ZnAlAsSe [R3m], N-for-Se substitution, in the growth limit that most favours this defect / r²SCAN with HSE06 band edges / defect formation energy at the valence band maximum (q = 0): 3.34 eV / defect formation energy at the valence band maximum (q = -1): 3.42 eV
CdZn7Se8 [F-43m], Li-for-Zn substitution, 4b (0.5 0.5 0.5), allowed μi giving the lowest defect E_form / r²SCAN with HSE06 band edges / defect formation energy at the valence band maximum (q = +1): 1.28 eV / defect formation energy at the valence band maximum (q = 0): 0.92 eV / defect formation energy at the valence band maximum (q = -1): 1.04 eV
La2Rh5B4 [Fmmm], (001) surface, ending in half a plane of Rh over La / r2SCAN / vertical relaxation of surface rhodium (negative towards the centre of the slab): -0.13 Å
MgAl2O4 spinel [Fd-3m], Mg on Al's site / r²SCAN with HSE06 band edges (remark: further charges may be stable) / ZPL energy for electron capture by the 0 charge state: 5.51 eV / dFC (electron capture, initial charge state 0): 1.36 eV / average phonon energy for electron capture in charge state 0: 73 meV / lower bound on the electron–phonon coupling strength (Huang–Rhys S) for electron capture at defect charge 0: 18.6 / classical nonradiative multiphonon (NMP) barrier for electron capture in charge state 0: 3.15 eV / Eem (radiative e⁻ capture, initial charge 0): 4.15 eV
ScMgAu2Si2 [P-6m2], (10-11) surface plane, terminated by a half-occupied layer of Au, with Si beneath and, on the other side, terminated by a half-occupied layer of Au, with Sc beneath / r2SCAN / mean surface energy γ: 1.31 J/m² / isotropic part of the mean tensile surface stress: 0.2 N/m
CaHf2Rh3 [P4/mmm], (101) surface, ending in half a plane of CaRh over Rh / r2SCAN / surface energy: 1.87 J/m²
CaVO3 [P-1] / r²SCAN+U / shortest V–O distance: 1.85 Å / shortest Ca–O distance: 2.35 Å
Ba4ZrN4 [P-1], (-113) surface, ending in BaN over Ba2ZrN2, BaN and BaN, from the bulk band edges / HSE06 / electron affinity (EA): 0.42 eV
Bi6O8S [R-3], (01-12) surface plane, BiO-terminated, with O beneath / r2SCAN / surface energy: 0.23 J/m²
In2Se3 [Cc], As on Se's site, site 4a at 0.18 0.08 0.39, in the growth that favours it most / r²SCAN+rVV10 with HSE06 band edges / formation energy for EF in the middle of the band gap: 0.76 eV
Ca2P2S6 [R-3] / r²SCAN+rVV10 / exfoliation energy (E_exf): 13.4 meV/Å^2 / energy of exfoliation: 49 meV per atom / IE (monolayer): 7.13 eV / monolayer electron affinity χ: 3.91 eV / layer thickness between outermost atomic planes: 3.33 Å
CdBeS2 [I-42d], Be interstitial / r²SCAN with HSE06 band edges (remark: further charges may be stable) / ε(+2/0) − Ev: 2.70 eV / Ec − ε(+2/0): 0.83 eV
LaMgGeBr [R-3m] / r²SCAN+rVV10 / theoretical Eg^dir: 1.31 eV
SrRu2O6 [P-31m], (10-10) surface, ending in 2 O over Ru, from the bulk band edges / r2SCAN / VBM depth below vacuum: 6.77 eV
antifluorite Na2Se [Fm-3m], As on Se's site / r²SCAN+rVV10 with HSE06 band edges / ε(+1/0) − Ev: 0.66 eV / Ec − ε(+1/0): 2.39 eV / ε(0/-1) − Ev: 1.88 eV / Ec − ε(0/-1): 1.17 eV
Y2(CN2)3 [C2/m], self-trapped electron / r2SCAN (remark: no self-trapped carrier was found) / stabilisation energy of the self-trapped state: 0.00 eV